Q: What does r²SCAN give for WCo2Pt(100) surface (I-4m2) (thickness t = 5.5 Å)?
A: The E_vac − EF is 4.78 eV.

Task: estimate the LDA result for a (010)-oriented film of Pt2B (film thickness ~8 Å).
Answer: E_vac − EF 5.37 eV